Simulation summary

## CaZn₂Si₂(1 0 0) slab (I4/mmm, No. 139), 4.2 Å thin film
vdW-DF3-opt2 results
calculated electronic band gap: 0.00 eV

## Mo₂Se₃Te (Imm2, No. 44)
DFT-LDA results
remark: doubtful: it includes the strain energy of another functional's geometry
E_form: -0.55 eV/atom

## GeSi2 (Pmna), Co substituting for Si (next to 4 Si), 1 in 16
AM05 results
calculated occupied-unoccupied gap: 0.000 eV

## hexagonal zirconium(II) oxide, P_O, on 1 of 18 sublattice sites
DFT (PBEsol) results
substitution energy: 5.17 eV

## IrAl₂O₆ (P4₂/mnm, No. 136), Hg_Al, on 1 of 8 sublattice sites
HISS results
average DOS within approximately ±0.4 eV of the Fermi level: 0.113 states/eV per atom

## Hf2Cr3Mn (R-3m), Zr substituting for Hf, 1 in 8
r²SCAN-L results
remark: doubtful: it includes the strain energy of another functional's geometry
substitution energy: 0.24 eV

## vanadium(III) oxyfluoride (P4₁2₁2, No. 92)
hybrid DFT (HSE06) results
average volume per atom: 10.9 Å^3/atom

## Sr₃Rh₄Zn₂, (001) film, with a thickness of about 8 Å, orientation given in the ordered crystal's own axes
DFT (r2SCAN) results
average DOS within approximately ±0.2 eV of the Fermi level: 0.922 states/eV per atom

## TaSnPtS₆ (Cm, No. 8), sheet, 1L nanosheet
r²SCAN+rVV10 results
mean NN distance: 2.425 Å
thickness between the outermost atoms: 2.862 Å
a-axis length: 3.527 Å
b-axis length: 18.82 Å

## Pt₂NiAg(11-20) slab (R-3m, No. 166), 4.1 Å thin film
DFT (PBEsol) results
net spin moment: 0.47 μB/atom

## Au₆Ag₂Ge(0 1 0) slab (Cmmm, No. 65), 21.1 Å thin film
hybrid DFT (HSE06) results
E_vac − E_F: 4.83 eV

## TiAl₇O₁₂ (P1, No. 1)
SevenNet-0 (machine-learned potential) results
average volume per atom: 8.8 Å^3/atom

## Ru2CoNi3Al6 (P4mm), neutral Ni vacancy (next to 8 Al, 1 Co and 5 Ni), 48-atom cell, from the pure elements
SevenNet-0 (machine-learned potential) results
formation enthalpy: 1.29 eV

## lanthanum orthovanadate(0 0 1) slab (I4₁/a, No. 88), 11.9 Å thin film
WC results
EA: 3.59 eV

## TaWN (P31m), (10-10) surface, 9.0 Å film
DFT (r2SCAN) results
surface energy σ: 2.65 J/m2

## Sc₃CoCu₂ (Cmmm, No. 65), V_Sc⁰ (14-fold site), simulation box of 24 atoms
DFT (r2SCAN) results
average DOS within approximately ±0.4 eV of the Fermi level: 0.741 states/eV per atom
spin polarization around the Fermi energy: -6.32 %
net spin magnetisation per cell: 0.793 μ_B
largest single-site spin moment (m_max): 1.395 μ_B

## Ti₃Ru(0 1 0) slab (Immm, No. 71), 13.3 Å thin film
hybrid DFT (HSE06) results
calculated electronic band gap: 0.00 eV

## Sb₄Se₃Te₃, V_Sb⁰ (site 1 of 4) in a sheet, 20-site supercell, all Δμ = 0 relative to the elemental phases
MACE-MPA-0 (machine-learned potential) results
formation enthalpy: 1.39 eV

## Zr2Cu2Zn (P4/mbm)
DFT (PBEsol) results
average DOS within approximately ±0.4 eV of the Fermi level: 0.916 states/eV per atom

## TaCo₂NiSi₅ (P3m1, No. 156)
DFT (r2SCAN) results
remark: doubtful: it includes the strain energy of another functional's geometry
E_form: -0.39 eV/atom

## Hf₂Zr₂NbN₅(0 1 0) slab (Imm2, No. 44), 6.8 Å thin film
PET-OMAD-S (machine-learned potential) results
surface energy σ: 1.31 J/m2

## BaMg₂AgIn (I4mm, No. 107)
DFT (r2SCAN) results
a-axis length: 4.723 Å
c-axis length: 12.73 Å

## Rb₂NaAs (P6₃/mmc, No. 194)
MACE-MPA-0 (machine-learned potential) results
remark: without LO-TO splitting
highest phonon wavenumber at q = 0 (without LO–TO splitting): 132 1/cm

## Sr₂Mn₃As₂O₂(1 0 0) slab (I4/mmm, No. 139), 5.8 Å thin film
DFT (r2SCAN) results
net spin moment: 1.40 μB/atom